Simulation summary

r2SCAN+rVV10 predicts that MoWS₄ (Amm2) has a main component Vzz of the EFG tensor at W of -18.9 ×10²¹ V/m², an EFG asymmetry (W) of 0.03, a main component Vzz of the EFG tensor at Mo of -7.07 ×10²¹ V/m², an EFG asymmetry (Mo) of 0.18, a Mo quadrupolar coupling constant CQ (absolute value) of 3.76 MHz and a highest Mo NQR frequency of 1.12 MHz. r²SCAN gives GaPtRh₂Sc₄ (R3̄m) a main component Vzz of the EFG tensor at Rh of -0.75 ×10²¹ V/m², an EFG asymmetry (Rh) of 0.00, a main component Vzz of the EFG tensor at Ga of 0.41 ×10²¹ V/m², an EFG asymmetry (Ga) of 0.00, a Ga quadrupolar coupling constant CQ (absolute value) of 1.70 MHz and a highest Ga NQR frequency of 0.848 MHz. r²SCAN gives copper nickel tin sulfide (Cu₂NiSnS₄) (P1) a main component Vzz of the EFG tensor at Ni of 6.70 ×10²¹ V/m², an EFG asymmetry (Ni) of 0.69, a Ni quadrupolar coupling constant CQ (absolute value) of 26.3 MHz, a highest Ni NQR frequency of 14.1 MHz, a main component Vzz of the EFG tensor at Sn of 1.01 ×10²¹ V/m² and an EFG asymmetry (Sn) of 0.94. r2SCAN+U predicts that TiCoTeO₆ (P3̄1c) has a main component Vzz of the EFG tensor at Co of 8.34 ×10²¹ V/m², an EFG asymmetry (Co) of 0.00, a Co quadrupolar coupling constant CQ (absolute value) of 84.7 MHz, a highest Co NQR frequency of 18.1 MHz, a main component Vzz of the EFG tensor at Ti of 3.09 ×10²¹ V/m² and an EFG asymmetry (Ti) of 0.00.